Task: estimate the DFT (PBEsol) result for L21 MnCo2Si.
Answer: density of states within about 0.4 eV of the Fermi energy 0.379 states/eV per atom and maximum site-projected spin moment 2.914 Bohr magnetons
In experiments on MnCo2Si (Fm-3m), the ordered moment is 3.57 μB (Heusler, for Mn).

Q: What does r2SCAN+SOC give for Te substituting for S in TiS (space group P-6m2) (1 in 27)?
A: The density of states within about 0.4 eV of the Fermi energy is 0.287 states/eV per atom.

Task: estimate the HSE06 hybrid DFT result for a substitutional Ga impurity at the Al site (GaAl) (next to 6 Al and 6 Rh) in Rh2Al5 (space group P63/mmc, no. 194) (1/20 substitution).
Answer: density of states within about 0.4 eV of the Fermi energy 0.116 states/eV per atom

Q: What does mBEEF give for a neutral vacant Sb site (VSb) in AuAgSb (space group F-43m, no. 216) (24 atoms/cell)?
A: The density of states within about 0.4 eV of the Fermi energy is 0.357 states/eV per atom.

Q: What does DFT (PBEsol) give for a neutral Cu vacancy in Y2CuSe (space group R-3m) (28-atom cell)?
A: The density of states within about 0.4 eV of the Fermi energy is 0.746 states/eV per atom.

Q: What does rev-vdW-DF2 give for Ca5Ir3O12 (space group P-62m)?
A: The density of states within about 0.4 eV of the Fermi energy is 0.535 states/eV per atom.

Task: estimate the SCAN result for coldwellite (Pd3Ag2S).
Answer: density of states within about 0.4 eV of the Fermi energy 0.326 states/eV per atom

Task: estimate the r2SCAN meta-GGA result for Pb2HfRuO6 (space group I4/m).
Answer: density of states within about 0.4 eV of the Fermi energy 0.260 states/eV per atom, spin polarization ratio near the Fermi energy -98.99 % and maximum site-projected spin moment 1.236 Bohr magnetons

Q: What does HSE06 hybrid DFT give for I substituting for Te in Ni5InTe (space group P4/mmm) (1 in 4)?
A: The density of states within about 0.4 eV of the Fermi energy is 0.424 states/eV per atom.

Q: What does HSE06 hybrid DFT give for Zr3C2Si (space group P63/mmc, no. 194)?
A: The density of states within about 0.4 eV of the Fermi energy is 0.243 states/eV per atom.

Task: estimate the DFT (PBEsol) result for Se substituting for Sb (next to 4 Ga) in Ga3Al2P3Sb2 (space group R3m) (1 in 8).
Answer: density of states within about 0.4 eV of the Fermi energy 0.164 states/eV per atom

Task: estimate the DFT (PBEsol) result for ZrTaO4 (space group P21/c, no. 14).
Answer: density of states within about 0.4 eV of the Fermi energy 0.466 states/eV per atom